[r2SCAN] AcRh2Sn (R-3m): real part of the relative permittivity at 633 nm = 1.1, ε2 at 633 nm = 19
[r2SCAN] RbKAl2Sn2 (P4mm): lightness in the CIE L*a*b* color space = 78, a* (CIELAB colour) = -5, CIE b* = 7, C*ab = 9